Computed values

La7Ir4Pd (space group Cm) was studied in r2SCAN, where its La–Ir nearest-neighbor distance equals 2.83 angstrom and its La–Pd nearest-neighbor distance equals 2.98 angstrom. Within r2SCAN, Pd3Pt2In (space group P21/m) is found to have a Pd–Pt nearest-neighbor distance of 2.76 angstrom and a Pd–In nearest-neighbor distance of 2.79 angstrom. VCu2Au8 (space group C2/m) was studied in r2SCAN, where its Cu–Au nearest-neighbor distance equals 2.65 angstrom and its V–Au nearest-neighbor distance equals 2.74 angstrom. Within r2SCAN, ZrPd4Pt3 (space group Immm) is found to have a Pd–Pt nearest-neighbor distance of 2.77 angstrom, a minimum Pt–Pt interatomic distance of 2.77 angstrom, a minimum Pd–Pd interatomic distance of 2.78 angstrom and a Zr–Pd nearest-neighbor distance of 2.79 angstrom. ordered Hf0.5Ti0.5Fe (space group Fm-3m) was studied in r2SCAN, where its Hf–Fe nearest-neighbor distance equals 2.63 angstrom and its Ti–Fe nearest-neighbor distance equals 2.63 angstrom. Within r2SCAN, ScMgIr4 (space group F-43m) is found to have a minimum Ir–Ir interatomic distance of 2.59 angstrom, a Mg–Ir nearest-neighbor distance of 3.04 angstrom and a Sc–Ir nearest-neighbor distance of 3.04 angstrom. Sc2MgMn (space group P4/mmm) was studied in r2SCAN, where its Sc–Mn nearest-neighbor distance equals 2.92 angstrom and its Sc–Mg nearest-neighbor distance equals 3.15 angstrom. Within r2SCAN, Cu2AuSbSe4 (space group I-42m) is found to have a Cu–Se nearest-neighbor distance of 2.41 angstrom, an Au–Se nearest-neighbor distance of 2.59 angstrom and a Sb–Se nearest-neighbor distance of 2.60 angstrom. Within r2SCAN, Y4CO3 (space group P2/c) is found to have an Y–C nearest-neighbor distance of 2.37 angstrom and an Y–O nearest-neighbor distance of 2.40 angstrom. Within r2SCAN, KPbB5O9 (space group P2_1/c) is found to have a B–O nearest-neighbor distance of 1.34 angstrom, a Pb–O nearest-neighbor distance of 2.27 angstrom and a K–O nearest-neighbor distance of 2.63 angstrom. Ca2NiPdSn4 (space group Amm2) was studied in r2SCAN, where its Ni–Sn nearest-neighbor distance equals 2.69 angstrom, its Pd–Sn nearest-neighbor distance equals 2.75 angstrom, its Ca–Ni nearest-neighbor distance equals 3.03 angstrom and its Ca–Pd nearest-neighbor distance equals 3.06 angstrom. SrPd4As2 (space group P4_2/mnm) was studied in r2SCAN, where its Pd–As nearest-neighbor distance equals 2.53 angstrom and its Sr–As nearest-neighbor distance equals 3.15 angstrom. RbKPdSe2 (space group Imm2) was studied in r²SCAN+rVV10, where its Pd–Se nearest-neighbor distance equals 2.50 angstrom, its K–Se nearest-neighbor distance equals 3.39 angstrom and its Rb–Se nearest-neighbor distance equals 3.41 angstrom. Ga7Sn6 (space group R-3m) was studied in r2SCAN, where its minimum Ga–Ga interatomic distance equals 2.79 angstrom and its Ga–Sn nearest-neighbor distance equals 2.93 angstrom. Within r²SCAN+rVV10, Cd4GeSe6 (space group Cc) is found to have a Ge–Se nearest-neighbor distance of 2.32 angstrom and a Cd–Se nearest-neighbor distance of 2.64 angstrom. Within r²SCAN+U, BaCr(PO4)2 (space group P-3) is found to have a P–O nearest-neighbor distance of 1.52 angstrom, a Cr–O nearest-neighbor distance of 1.90 angstrom and a Ba–O nearest-neighbor distance of 2.87 angstrom.